Computed values

Compound; Symmetry; Theory; Volume [Å³ per atom]
CsInI2; P-3m1; MACE-MPA-0 (machine-learned potential); 52